Calculated properties

Q: What does GGA-PBEsol give for InGaTe3 [Cc, No. 9]?
A: The bulk modulus is 25 GPa.

Q: What does r²SCAN give for PdSb3 [Im-3, No. 204]?
A: The bulk modulus is 76 GPa.

Task: estimate the r²SCAN+rVV10 result for Cs2Tb6N2Te7 [C2/m].
Answer: bulk modulus 37 GPa

Q: What does r²SCAN give for rock-salt GaN [Fm-3m, No. 225]?
A: The bulk modulus is 244 GPa.
When it is measured, the bulk modulus is 208 GPa (rock salt, high-pressure phase, bulk sample, high-pressure X-ray diffraction).

Task: estimate the r²SCAN result for Fe4Al [I4/m, No. 87].
Answer: bulk modulus 156 GPa

Task: estimate the r²SCAN result for Mg2CdTeSe2 [Cmc2_1, No. 36].
Answer: bulk modulus 46 GPa

Task: estimate the r²SCAN result for TiV3Ga2C2 [P3m1, No. 156].
Answer: bulk modulus 181 GPa

Q: What does r²SCAN give for PdAu4In2 [I4/mmm, No. 139]?
A: The bulk modulus is 127 GPa.